crystal  symmetry  theory  result
tetragonal Ta$_{5}$P$_{4}$ (tantalum phosphide)  I4/m  DFT (r2SCAN)  ⟨q$_{Bader}$⟩(Ta) 1.04 e; ⟨q$_{Bader}$⟩(P) -1.31 e
trigonal Sr$_{3}$Ga$_{2}$TaO$_{9}$ (strontium gallium tantalum oxide)  P$\bar{3}$m1  DFT (r2SCAN)  maximum integrated spin magnetization within an atomic sphere 0.26 μ_B
PrNdZn2Sb2O2  P4mm  DFT (r2SCAN)  conduction-band effective mass parallel to the ab plane 0.13 mₑ; electron effective mass m$_{e}$* along the c direction 2.1 mₑ
monoclinic InAlSnF$_{6}$ (indium aluminum tin fluoride)  Cm  r2SCAN+rVV10  mean Bader basin volume V$_{Bader}$ of In 26.0 Å³; mean Bader basin volume V$_{Bader}$ of Al 3.0 Å³; mean Bader basin volume V$_{Bader}$ of Sn 21.7 Å³; mean Bader basin volume V$_{Bader}$ of F 14.0 Å³